DFT results

HfTiTe4 in #164, neutral titanium antisite on the tellurium site (next to 3 Hf), 24-atom cell, from the pure elements / GGA-PBEsol (remark: doubtful: it includes the strain energy of another functional's geometry) / defect formation energy 3.4 eV
InAl3N4 in #156, titanium-on-indium substitution, 1 in 4 / r²SCAN (remark: doubtful: it includes the strain energy of another functional's geometry) / substitution energy -2.9 eV
orthorhombic SrCuO2 (001), 8.0 Å film / MACE-MPA-0 (machine-learned potential) / surface energy 0.8 J/m²
Ti4NbN5 in #12, neutral nitrogen vacancy (next to 2 Nb and 4 Ti), 30-atom cell / GGA-PBE / density of states within about 0.4 eV of the Fermi level 0.453 states/eV per atom